Calculated properties

Calculations on an In atom (bonded to 5 O; 2.54 Å from the defect) at interstitial H (charge +1; as a hydroxyl; nearest metals Zn at 2.5 Å, In at 2.5 Å, In at 2.6 Å, Ga at 2.7 Å and In at 3.1 Å) in amorphous indium gallium zinc oxide with an atomic ratio of In:Ga:Zn = 2:1:1 with r²SCAN (remark: such values missed their lab check, which had only other elements; a learned potential made the glass) yield a ¹¹⁵In quadrupolar coupling constant C_Q of -204 MHz and an asymmetry parameter of the nuclear quadrupole interaction of 0.73. Calculations on Cu on C's site in C (space group Fd-3m) (charge -1, 2 unpaired electrons) with r²SCAN (remark: rough, as its spin state depends on the k-points) yield a Cu displacement from the ideal lattice site of 0.08 Å. With r2SCAN ΔSCF, we obtain for a sulfur atom occupying an oxygen lattice site in quartz (SiO2) (space group No. 154) (charge +2, atom: O with 1 S at 1.78 Å and 2 Si at 1.80 to 1.86 Å, 1.8 Å from the defect) (remark: such values missed their lab check; metastable, as the same atoms form a lower defect) an initial-state term of ΔEB(O 1s) (defective minus perfect crystal) of 5.27 eV. Calculations on an O atom (neighbours Zn at 1.98 Å (which has 4 O), In at 2.05 Å (5 O), In at 2.16 Å (6 O)) in amorphous indium zinc oxide with an atomic In:Zn ratio of 1:1 (sample 2, generated by quenching, no defect introduced, smeared by 1 eV, energy axis anchored to the peak position measured for ZnO) with r2SCAN with a full core hole (remark: not checked against measurements; a learned potential made the glass) yield an O K-edge absorption cross section at the 1st of 3 peaks of 0.95 Mb, a peak absorption cross section at the oxygen K edge (2nd peak out of 3) of 0.94 Mb and an absolute height of the 3rd of 3 oxygen K-edge absorption peaks of 0.36 Mb.